Crystal & System & Functional & Remark & Result \\
\hline
a Si vacancy near the interface of Si3N4 on Si(001) & 5.4 Å into the Si from interface 1, at a site bonded to 4 Si & HISS & one site in one model; the same calculation in HSE06 missed its lab check & transition level above valence band of Si (+2/+1) 0.02 eV; transition level above valence band of Si (+1/0) 0.12 eV; transition level above valence band of Si (0/-1) 1.17 eV \\
interstitial hydrogen near the SiO₂/Si(110) heterointerface & 1.3 Å into the amorphous SiO2 from interface 1, bonded to 2 Si at charge +1, bonded to 1 Si at charge -1 & r2SCAN meta-GGA & one site in one model; its rebonding leaves an atom further out short of a bond; its depth differs with its charge; the same calculation in HSE06 missed its lab check & transition level above valence band of Si (+1/-1) 0.55 eV \\